V2Mn3CoSi2 (space group R3m), Ga substituting for Co, 1 in 4 by r²SCAN → DOS within ~0.4 eV of EF 0.385 states/eV per atom
Zr2InAl (space group I-4m2), V substituting for Zr (site 1 of 2), 1 in 18 by LDA → DOS within ~0.4 eV of EF 0.654 states/eV per atom